| Compound | Space group | System | Functional | Remark | Specific surface energy [J/m²] |
|---|---|---|---|---|---|
| tetragonal Ta2WSi2 | P4/mbm | (100) face, slab thickness = 13.1 Å | HISS | doubtful: it includes the strain energy of another functional's geometry | 2.69 |
| tetragonal SrHfPt | P4/nmm | (100) face, slab thickness = 9.3 Å | DFT (r2SCAN) | - | 1.19 |
| orthorhombic Sr2Sn | Pnma | (001) face, slab thickness = 15.0 Å | SOGGA | doubtful: it includes the strain energy of another functional's geometry | 0.59 |
| orthorhombic TlNiO3 | Pnma | (001) face, slab thickness = 7.8 Å | HISS | doubtful: it includes the strain energy of another functional's geometry | 0.92 |
| monoclinic Ta4MoVC6 | C2/m | (100) face, slab thickness = 9.3 Å | DFT (r2SCAN) | - | 3.38 |
| tetragonal Ti2Ag5 | I4/mmm | (110) face, slab thickness = 4.1 Å | DFT (r2SCAN) | - | 1.40 |
| SrAs | Immm | (100) surface, 6.9 Å film | rev-vdW-DF2 | doubtful: it includes the strain energy of another functional's geometry | 0.78 |
| Sr3Pd2Sn3 | C2/m | (010) surface, 7.0 Å film | PET-MAD-S 1.6 (machine-learned potential) | - | 1.04 |
| monoclinic Mg2Cd3S2Se3 | Cm | (010) face, slab thickness = 8.4 Å | hybrid DFT (HSE06) | - | 0.40 |
| monoclinic AgCuO2 | P21/c | (001) face, slab thickness = 12.0 Å | PBEsol+D3 | doubtful: it includes the strain energy of another functional's geometry | 1.42 |
| tetragonal MgHf2Ni2 | P4/mbm | (100) face, slab thickness = 10.8 Å | DFT (r2SCAN) | - | 2.08 |
| Ag6Al | R-3 | (0001) surface, 9.3 Å film | EAM (force field) | - | 0.93 |
| InAl4As2Sb3 | Cm | (010) surface, 8.5 Å film | r2SCAN+SOC | doubtful: it includes the strain energy of another functional's geometry | 0.60 |
| Mn2GaGe | I4mm | (100) surface, 5.4 Å film | DFT (r2SCAN) | doubtful: it includes the strain energy of another functional's geometry | 1.57 |
| orthorhombic InGa2N2As | Imm2 | (010) face, slab thickness = 3.6 Å | vdW-DF3-opt2 | - | 0.62 |
| monoclinic Fe2Pt2PdNi | Cm | (010) face, slab thickness = 7.6 Å | DFT (r2SCAN) | - | 2.16 |
| Au3GaSn | P21/m | (100) surface, 10.9 Å film | hybrid DFT (HSE06) | doubtful: it includes the strain energy of another functional's geometry | 0.50 |
| monoclinic Sr3RuC4 | C2/m | (010) face, slab thickness = 7.5 Å | PET-OMat-S (machine-learned potential) | - | 0.79 |
| monoclinic Y2Sc2AlN5 | C2/m | (100) face, slab thickness = 14.1 Å | WC | doubtful: it includes the strain energy of another functional's geometry | 3.07 |
| monoclinic Ta5Pt | C2/m | (110) face, slab thickness = 9.5 Å | hybrid DFT (HSE06) | doubtful: it includes the strain energy of another functional's geometry | 2.98 |
| rhombohedral HgIn4P4S | R3m | (11-20) face, slab thickness = 8.3 Å | DFT (r2SCAN) | - | 0.60 |
| orthorhombic La2CoPtGe4 | Amm2 | (010) face, slab thickness = 6.4 Å | DFT-PBEsol | - | 1.42 |
| AgAlS2 | Pna21 | (100) surface, 16.4 Å film | DFT-PBEsol | - | 0.50 |
| orthorhombic Ag5Sn | Cmmm | (100) face, slab thickness = 4.2 Å | WC | - | 1.10 |
| monoclinic VAlO3 | P21/m | (110) face, slab thickness = 10.4 Å | DFT (r2SCAN) | not the ground state | 1.18 |
| SrAuIn | Pnma | (010) surface, 9.5 Å film | PET-OMat-S (machine-learned potential) | - | 0.61 |
| orthorhombic Cu2SnTe3 | Imm2 | (100) face, slab thickness = 6.5 Å | hybrid DFT (HSE06) | doubtful: it includes the strain energy of another functional's geometry | 0.36 |
| orthorhombic CdTe | Pbca | (010) face, slab thickness = 9.2 Å | hybrid DFT (HSE06) | - | 0.15 |
| Y3Si | Pnma | (010) surface, 9.0 Å film | SevenNet-l3i5 (machine-learned potential) | - | 0.69 |
| orthorhombic LaPdGe2 | Cmcm | (001) face, slab thickness = 8.8 Å | HISS | doubtful: it includes the strain energy of another functional's geometry | 0.99 |
| monoclinic Ta2W4Mo | Cm | (010) face, slab thickness = 4.5 Å | r2SCAN+SOC | doubtful: it includes the strain energy of another functional's geometry | 3.22 |
| cubic Cs2PoI6 | Fm-3m | (111) face, slab thickness = 20.3 Å | DFT (r2SCAN) | - | 0.06 |